Computed values

NaInO2 (sodium indate) (#166) ([1-100] axis strained uniaxially by -0.8%) was studied in hybrid DFT (HSE06), where its volume equals 12.4 Å³ per atom.
CdPt4PdSb (#123) was studied in optB86b-vdW, where its volume equals 17.5 Å³ per atom.
C4Se6 (#14) (under an applied pressure of 4 GPa) was studied in rVV10 (remark: doubtful), where its hole mass (harmonic mean over directions) equals 0.714 m_e.
In experiments on ZrO2 (phase not stated), the static permittivity is 25. rutile-type zirconium(IV) oxide (#136) was studied in DFT (PBEsol), where its static permittivity equals 35.5.
CaPtPdGe2 (#119) was studied in DFT (r2SCAN), where its energy of formation equals -0.77 eV per atom.
PrNiGe (#194) was studied in PET-OMat-S (machine-learned potential) (remark: doubtful: it relaxed to a cell whose proportions differ from the given one's by over 8%), where its bulk modulus equals 86 GPa.
Within MACE-MPA-0+D3(BJ) (machine-learned potential), Cs3Cu2I (#123) is found to have a shear modulus (Hill average) of 6.08 GPa, a Young's modulus (Hill average) of 15.41 GPa, an elastic constant C11 of 21.39 GPa, an elastic constant C12 of 6.88 GPa, an elastic constant C13 of 4.10 GPa and an elastic constant C33 of 26.76 GPa.
Hf4Nb4Mo (#139) ([100] axis strained uniaxially by -2.4%) was studied in optPBE-vdW, where its density of states within about 0.2 eV of the Fermi level equals 1.522 states/eV per atom.
AgGaSO (#1) (P1 configuration, 55% heteroatomic pairs) was studied in B1WC (remark: doubtful: a label or description may not fit the structure that was computed), where its onset of strong absorption (10 per μm) equals 3.529 eV, its reflectance at 589 nm equals 18.11 %, its refractive index at 589 nm equals 2.481, its extinction coefficient at 589 nm equals 0.014, its refractive index at 193 nm equals 2.355 and its extinction coefficient at 193 nm equals 1.140.
Ge5Si4C (#44) was studied in DFT (PBEsol), where its volume equals 18.9 Å³ per atom.
Y4CuZn (P4/mmm) (on the lattice of Y4AgZn) was studied in DFT (PBEsol), where its calculated band gap equals 0.00 eV.
Ca2Ta3O8 (#12) was studied in hybrid DFT (HSE06) (remark: doubtful: it includes the strain energy of another functional's geometry), where its energy of formation equals -2.87 eV per atom.
Within DFT (PBEsol), TaRh (#221) is found to have a refractive index at 589 nm of 1.628.
CoNb2Si2 (#12) was studied in TM (remark: doubtful: it includes the strain energy of another functional's geometry), where its energy of formation equals -0.81 eV per atom.
Within DSH, FrRb2SbTe4 (#121) is found to have a calculated band gap of 2.14 eV.
Within MACE-MPA-0 (machine-learned potential), 2H-niobium(IV) selenide (remark: doubtful: it includes the strain energy of another functional's geometry) is found to have an energy of formation of -0.84 eV per atom.